Ge (Fd-3m), substitutional Co on the Ge site at a perfect screw dislocation, Burgers vector 1/2⟨110⟩, line along ⟨110⟩, core structure: glide set, reconstructed with a double period, one defect per 16.1 Å of line
functional: HSE06 on r2SCAN geometries
remark: the same calculation in r2SCAN missed its lab check in Si; an electronic state is unsure
defect–dislocation binding energy for q = 0, positive for attraction: 0.99 eV
defect–dislocation binding energy for q = -1, positive for attraction: 0.90 eV

Si-doped t-Hf0.25Zr0.75O2 (P42/nmc, 6.25% Si on cation sites), relaxed lattice parameters and positions (zero stress), one Zr23Hf7Si2O64 SQS, no configurational averaging
functional: r2SCAN+rVV10
remark: not checked against measurements; the tetragonal cell is distorted, and is tetragonal only on average
K_VRH: 162 GPa
isotropic aggregate shear modulus, (GV + GR)/2: 37 GPa

Mo(110) surface with a 1/2 ML (2×1) oxygen overlayer in threefold sites, C atom (in C3H8N; bonded to 3 H and N) of reacted Hf(NEtMe)4 (split into C9H24HfN3 (on Mo and O) and C3H8N (on Mo)), 0.55 nm⁻² coverage
functional: r2SCAN ΔSCF on r2SCAN+rVV10 geometries
remark: not checked against measurements; other products may be lower
core-level C 1s binding-energy shift (relative to C bonded to 3 H and N in gaseous Hf(NEtMe)4, a mean over 4 such atoms, after adding the adsorbate-free surface's work function): -0.63 eV
initial-state part of the C 1s shift (relative to C bonded to 3 H and N in gaseous Hf(NEtMe)4, a mean over 4 such atoms, after adding the adsorbate-free surface's work function): 1.60 eV
final-state (screening) part of the C 1s shift (relative to C bonded to 3 H and N in gaseous Hf(NEtMe)4, a mean over 4 such atoms, after adding the adsorbate-free surface's work function): -2.23 eV

O out-diffusion at the Si/Ti-terminated C54-TiSi2(131) surface, axes a < b < c, the most weakly bound atom of an adsorbed layer of 5.4 O atoms/nm² (4 per cell), with the others left on the surface, from its most stable site up to 2.15 Å deep to that on the surface
functional: rev-vdW-DF2 + harmonic transition-state theory
remark: not checked against measurements; metastable, as a structure with another adatom moved lies lower; a lower route may have been missed; the saddle leads to a state with another adatom moved
base-10 logarithm of the rate constant in s⁻¹ at 200 °C: 12.4
base-10 logarithm of the rate constant in s⁻¹ at 300 °C: 12.5
base-10 logarithm of the rate constant in s⁻¹ at 400 °C: 12.5

pristine (10-10) face of GaN, ordered monolayer of the thiol C11H22S (R-SH → RS* + H*, R = undec-10-enyl, H* on a surface anion), areal density 4.06 nm⁻², 2-molecule supercell
functional: BEEF-vdW on rev-vdW-DF2 geometries
remark: not checked against measurements
reaction energy per molecule relative to the uncoated surface and gas-phase molecules (negative = favorable): -3.08 eV

reaction HfHCp(NH)* → HfH(Cp)* + NH* on Hf/N-terminated HfN(100)
functional: harmonic transition-state theory on rev-vdW-DF2
remark: this method missed its lab check on barriers
log10 kf(200 °C) in s⁻¹: -12.0
log10 kf(300 °C) in s⁻¹: -7.7
log10 kf(400 °C) in s⁻¹: -4.6
log10 kb (s⁻¹ per site, unit coverages) at 300 °C: 9.2

tetragonal PbTiO3 (P4mm), Fe on Pb's site
functional: DFT-HSE06
remark: this method missed its lab check
maximum stable charge state, q_max: 1 e

reactant-side complex (gas-phase ligand exchange, MoO2(C2H5)Cl + Zn(C2H5)2 → MoO2(C2H5)2 + Zn(C2H5)Cl), spin multiplicity 1
functional: ωB97X-D3(BJ)
ΔS(298 K, 1 bar) relative to separated reactants: -186.6 J/(mol K)
Σq_Hirshfeld (atoms of reactant 1): 0.09 e

amorphous In-Zn oxide (In:Zn = 5:1), In atom (neighbours O at 2.13, 2.20, 2.23, 2.23, 2.28 and 2.39 Å; nearest metal Zn at 2.87 Å; 2.4 Å from the defect) at an O vacancy (charge +2; the missing O was bonded to 4 In; nearest metals In at 1.8 Å, In at 2.4 Å, In at 2.9 Å, In at 3.0 Å and Zn at 3.2 Å)
functional: r2SCAN ΔSCF
remark: not checked against measurements; a learned potential made the glass; without the cell's charged background, about 0.2 eV higher per unit of positive charge
In 3d core-level shift (CLS) from the mean In binding energy in the pristine film: 0.25 eV

InGaZnO4 (amorphous, low density, 5.24 g/cm³), In atom (with a share of the trapped electrons; neighbours O at 2.10, 2.19, 2.34 and 2.63 Å; nearest metal Zn at 2.86 Å; 2.0 Å from the defect) at an O vacancy with one H 3.1 Å away (charge -1; as H on metal; the missing O was bonded to 1 In, 2 Ga and 1 Zn; the metals nearest to the vacant site are Zn at 1.6 Å, In at 2.0 Å, Ga at 2.3 Å, In at 3.2 Å and Ga at 3.4 Å)
functional: HSE06 on r2SCAN geometries
remark: such values missed their lab check, which had only other elements; a learned potential made the glass; it may ionize in a larger cell; metals trap two of the electrons, and in HSE06 such forms are almost never as stable as charge +1; the sign means little, as η is near 1
¹¹⁵In quadrupole coupling C_Q (eQV_zz/h): -324 MHz
asymmetry parameter η of the electric field gradient tensor: 0.88

initially adsorbate-free hexagonal La2O3(0001) bearing 0.8 adsorbed HBr per nm², reaction HBr(g) → HBr(surface, split or whole), surface unit cell of 1.20 nm²
functional: r2SCAN+rVV10
remark: not checked against measurements
average reaction energy from zero to this coverage: -2.10 eV

a Si dangling bond (backed by two O and one Si) near the interface of SiO2 on Si(111), 1.4 Å into the amorphous SiO2 from interface 1, total charge 0, reaction: Si• + NH3 → Si-NH2 + H
functional: DFT-r2SCAN
remark: one path at one site in one model; the bonds that change differ from those named; the released atom ends up bonded, not free; only one step of a longer route, starting from an intermediate; not checked against measurements
ETS − EFS: 0.27 eV

intact Si–N bond near the interface between Si3N4 and Si(001), 0.5 Å into the Si from interface 1, total charge 0, reaction: among the atoms of Si-N + HF, a step that breaks F-H and forms Si-F and N-H
functional: r2SCAN+rVV10 + transition-state theory with a kT/h prefactor
remark: one path at one site in one model; a more direct path may be much lower; not checked against measurements
log10(kf/s⁻¹) with zero-point energy correction at 125 °C: 6.4
log10(kf/s⁻¹) with zero-point energy correction at 400 °C: 9.3
log10(k_rev/s⁻¹) with zero-point energy correction at 125 °C: 5.3
log10(k_rev/s⁻¹) with zero-point energy correction at 400 °C: 8.6

CHCHCCCHCHCCH adsorbate on Rh(100)
functional: r2SCAN+rVV10//rev-vdW-DF2
remark: the same calculation in rev-vdW-DF2 missed its lab check
formation energy referenced to gas-phase CH4 and H2: 7.76 eV

wurtzite AlN (P63mc), Pt interstitial, uncharged defects at 1E20/cm3, mean over crystal directions
functional: HSE06 (partly with r2SCAN force constants) + T-matrix and Boltzmann transport
remark: the same calculation in r2SCAN missed its lab check
lattice thermal conductivity at 300 K with defect scattering from force-constant changes only (defect mass neglected): 140 W/(m·K)

BCl3 adsorbed on α-cristobalite SiO2(101) with 4.9 Si-H per nm², coverage 0.61 per nm², intact
functional: r2SCAN+rVV10
closest-contact distance between adsorbate Cl and surface Si atoms not bonded to each other: 3.75 Å
largest change in B–Cl bond distance upon adsorption: 0.003 Å